We ran r2SCAN on Al solute at the Σ13 (320)/[001] symmetrical tilt grain boundary of fcc Cu (one Cu atom replaced by solute per 0.69 nm² of GB, 1.7 Å from the boundary plane) (remark: this method missed its lab check) and found that its E_seg relative to a substitutional site in bulk Cu (negative if bound) is -0.03 eV.